First-principles data

According to LDA, AlN (wurtzite), Si content 6.25% of cation sites, compensating cation vacancies 2.08% of cation sites ((0001) layer biaxially strained by +2%, one Al₄₄Si₃N₄₈ quasirandom cell, no configurational averaging) (remark: not checked against measurements) has a piezoelectrically stiffened longitudinal sound velocity along the c axis of 10.35 km/s.